First-principles data

LiInGeS4 in I-4; GAM; lowest zone-center optical phonon frequency (negative if imaginary): 90.85 cm^-1
cubic CuSi2 in No. 225; LDA; lowest zone-center optical phonon frequency (negative if imaginary): 234.4 cm^-1
orthorhombic IrMo3Ta4 in No. 47; GGA-PBEsol; lowest zone-center optical phonon frequency (negative if imaginary): 90.17 cm^-1
hexagonal SRO in No. 186; GGA-PBEsol; lowest zone-center optical phonon frequency (negative if imaginary): -109.8 cm^-1
monoclinic Cu2Mo5 in No. 12; GGA-PBEsol; lowest zone-center optical phonon frequency (negative if imaginary): -89.65 cm^-1
tetragonal BiCu3 in No. 139; LDA; lowest zone-center optical phonon frequency (negative if imaginary): 36.64 cm^-1
orthorhombic AsCrZr in No. 62; GGA-PBEsol; lowest zone-center optical phonon frequency (negative if imaginary): 88.80 cm^-1
tetragonal BrClHg4P2 in No. 82; MACE-MPA-0 (machine-learned potential); lowest zone-center optical phonon frequency (negative if imaginary): -41.02 cm^-1
monoclinic Co2Pd3Pt4 in No. 12; EAM (force field); lowest zone-center optical phonon frequency (negative if imaginary): 90.72 cm^-1
trigonal CsMoO6Te in No. 149; MACE-MPA-0 (machine-learned potential); lowest zone-center optical phonon frequency (negative if imaginary): 45.04 cm^-1
hexagonal NbRh6V in No. 187; r²SCAN; lowest zone-center optical phonon frequency (negative if imaginary): 108.1 cm^-1
monoclinic Ag3Al4Ni6Rh3 in No. 8; r²SCAN; lowest zone-center optical phonon frequency (negative if imaginary): 76.63 cm^-1
Sn2ZrO4 in P42/mbc; GGA-PBEsol; lowest zone-center optical phonon frequency (negative if imaginary): 43.61 cm^-1; one-third of the trace of the high-frequency dielectric tensor: 5.596; orientationally averaged refractive index in the long-wavelength limit: 2.366
cubic AlCu2Y in No. 225; GGA-PBEsol; lowest zone-center optical phonon frequency (negative if imaginary): 110.5 cm^-1
tetragonal AlCuGa4Te8 in No. 111; PET-OMat-S (machine-learned potential); lowest zone-center optical phonon frequency (negative if imaginary): 42.30 cm^-1
NaBiSn2O6 in C2/m; GGA-PBEsol; lowest zone-center optical phonon frequency (negative if imaginary): -49.00 cm^-1; one-third of the trace of the high-frequency dielectric tensor: 4.576; orientationally averaged refractive index in the long-wavelength limit: 2.139
cubic Al4CoMgO8 in No. 216; MACE-MPA-0 (machine-learned potential); lowest zone-center optical phonon frequency (negative if imaginary): 195.0 cm^-1
trigonal tellurium in No. 154; PET-MAD-S 1.6 (machine-learned potential) (remark: doubtful: it relaxed to a cell whose proportions differ from the given one's by over 8%); lowest zone-center optical phonon frequency (negative if imaginary): 83.48 cm^-1
tetragonal Fe5Pt3 in No. 139; MACE-MPA-0 (machine-learned potential); lowest zone-center optical phonon frequency (negative if imaginary): 83.14 cm^-1
orthorhombic HfPbRh in No. 62; PET-OMAD-S (machine-learned potential); lowest zone-center optical phonon frequency (negative if imaginary): 51.91 cm^-1
InBi in P4/nmm, +1.5% biaxial strain in the (100) plane; GGA-PBEsol; lowest zone-center optical phonon frequency (negative if imaginary): 39.63 cm^-1
triclinic C6H14N4O4Te2 in No. 2; r2SCAN+D3(BJ); lowest zone-center optical phonon frequency (negative if imaginary): 39.60 cm^-1
rhombohedral Cl5CuLi4 in No. 160; MACE-MPA-0 (machine-learned potential); lowest zone-center optical phonon frequency (negative if imaginary): 32.45 cm^-1
orthorhombic carbon dioxide in No. 60, at 1.5 gigapascals; r2SCAN+D3(BJ); lowest zone-center optical phonon frequency (negative if imaginary): -33.99 cm^-1